Calculated properties

Crystal; Case; Method; Mo 3d5/2 binding energy (referenced to the Fermi level, calibrated to one measured line) [eV]; Mo 3d5/2 BE shift from the substrate signal [eV]
bare Mo(110); "surface Mo atom (bonded to 10 Mo, and to O of the adsorbate; 0.1 Å above the adsorbate-free surface's top heavy atom; one of 2 alike) beside intact adsorbed HCHO, coverage 0.89 per nm²"; PBEsol ΔSCF on r2SCAN+rVV10 geometries; 227.85; -0.05